Task: estimate the HSE result for Fe substituting for In (site 2 of 2) in Y9In3N2 (P-3m1) (1 in 6).
Answer: density of states within about 0.4 eV of the Fermi energy 0.517 states/eV per atom, spin polarization near the Fermi level -16.76 %, total spin magnetic moment of the cell 0.520 Bohr magnetons and largest atomic spin magnetic moment 3.404 Bohr magnetons

Task: estimate the r²SCAN+rVV10 result for Hf3ZrSe12 (Cm).
Answer: enthalpy of formation -1.19 eV atom⁻¹

Q: What does vdW-DF2 give for P on the S site (next to 3 Re) in Re<sub>3</sub>SnS<sub>4</sub>Te<sub>4</sub> (R3m, #160) (1-in-16 replacement)?
A: The density of states within about 0.4 eV of the Fermi energy is 0.440 states/eV per atom.

Task: estimate the rVV10 result for a neutral O vacancy in TaOCl2Br (C2/m) (30-atom cell) (remark: doubtful: the moment doesn't fit the electron count, so bands are partly filled on this k-mesh).
Answer: total spin magnetic moment of the cell 0.667 Bohr magnetons and largest atomic spin magnetic moment 0.053 Bohr magnetons

Task: estimate the GGA-PBEsol result for a (110)-oriented surface of Mg<sub>3</sub>BN<sub>3</sub> (P4/mmm, #123) (8.7 Å slab).
Answer: γ<sub>surf</sub> 0.80 J/m^2

Task: estimate the r²SCAN+D3(BJ) result for Cu substituting for Rh in Mg3TiRh4 (P4/mmm) (1 in 16).
Answer: density of states within about 0.4 eV of the Fermi energy 0.322 states/eV per atom

Q: What does HSE give for TiPt (P4/mmm, #123)?
A: The density of states within about 0.2 eV of the Fermi energy is 0.775 states/eV per atom and the mean carrier speed at the Fermi energy is 5.172 10⁵ m/s.

Q: What does r²SCAN give for Ge substituting for V in D022 VAl3 (I4/mmm) (1 in 9)?
A: The a-axis lattice constant is 3.782 angstrom, the cell length c is 8.232 angstrom, the doped-site bond distance d<sub>avg</sub>, averaged over the 12 nearest neighbours is 2.811 angstrom and the volume change per atom is 1.903 %.

Task: estimate the r²SCAN result for Ge on the Al site in Y<sub>4</sub>RhAl (F-43m, #216) (1-in-4 replacement).
Answer: substitutional energy -0.37 eV

Q: What does HSE give for the (10-10) surface of Ni3Au2CuSn6 (P-3m1) (7.0 Å film) (remark: doubtful: it includes the strain energy of another functional's geometry)?
A: The γ<sub>surf</sub> is 0.99 J/m^2.

Q: What does r²SCAN+SOC give for a (110)-oriented surface of Co<sub>2</sub>AlSi (P4/mmm, #123) (3.8 Å slab) (remark: doubtful)?
A: The magnetic moment per atom is 0.53 Bohr magnetons per atom.

Task: estimate the GGA-PBEsol result for a neutral vacant O site in Sc<sub>3</sub>IrO (Cmcm, #63) (30-atom host supercell).
Answer: density of states within about 0.4 eV of the Fermi energy 0.810 states/eV per atom